Simulation summary

27R-carborundum (space group R3m) (+1.2% (0001) biaxial strain) was studied in MACE-MPA-0 (machine-learned potential), where its strain energy equals 5.390 meV per atom and its avg. in-plane stress (+ = tension) equals 6.688 GPa.
Within PET-OMat-S (machine-learned potential), silver antimony disulfide (AgSbS2) (space group Pmmm) (+2.4% (001) biaxial strain) is found to have a strain energy of 4.341 meV per atom and an avg. in-plane stress (+ = tension) of 1.116 GPa.
Within GGA-PBE, M-type lutetium orthotantalate (-0.5% (010) biaxial strain) is found to have a strain energy of 0.811 meV per atom and an avg. in-plane stress (+ = tension) of -1.905 GPa.
Within MACE-MPA-0 (machine-learned potential), Ge6 Ti2 W1 (space group C222) (+3% (001) biaxial strain) is found to have a strain energy of 21.18 meV per atom and an avg. in-plane stress (+ = tension) of 6.881 GPa.
hafnium pentatelluride (HfTe5) (space group Cmcm) (+2% (010) biaxial strain) was studied in PBE+D3(BJ), where its strain energy equals 6.979 meV per atom and its avg. in-plane stress (+ = tension) equals 1.826 GPa.
Within PET-OMat-S+D3(BJ) (machine-learned potential), hexagonal zinc telluride (space group P6_3mc) (-2% uniaxial deformation along [0001]) is found to have a strain energy of 3.265 meV per atom and a tension-positive uniaxial stress of -1.867 GPa.
Mo1 O9 W2 (space group Cmmm) (ε_biax = +1.6% in the (100) plane, all other strains zero) was studied in MACE-MPA-0 (machine-learned potential), where its strain energy equals 10.54 meV per atom and its avg. in-plane stress (+ = tension) equals 6.509 GPa.
Mg1 Se2 Sr1 (space group R-3m) (ε_biax = +1.5% in the (0001) plane, all other strains zero) was studied in GGA-PBEsol, where its strain energy equals 4.046 meV per atom and its avg. in-plane stress (+ = tension) equals 1.757 GPa.
TaNb3CN3 (space group Pmm2) (+1% uniaxial strain along [001]) was studied in PET-OMAD-S (machine-learned potential), where its strain energy equals 1.435 meV per atom and its tension-positive uniaxial stress equals 4.226 GPa.
Within PBE+D3(BJ), wurtzite indium mononitride (+2.25% [11-20]/[0001] shear strain) is found to have a strain energy of 1.067 meV per atom and a shear stress σ_s of 0.961 GPa.
Within GGA-PBE, Ir1 Mo1 Si4 Ti2 (space group Pm) (-1.5% (001) biaxial strain) is found to have a strain energy of 4.433 meV per atom and an avg. in-plane stress (+ = tension) of -3.356 GPa.
Bi3SbSeTe5 (space group Cm) (+1% biaxial strain in the (100) plane) was studied in PET-OMat-S+D3(BJ) (machine-learned potential), where its strain energy equals 0.975 meV per atom and its avg. in-plane stress (+ = tension) equals 0.496 GPa.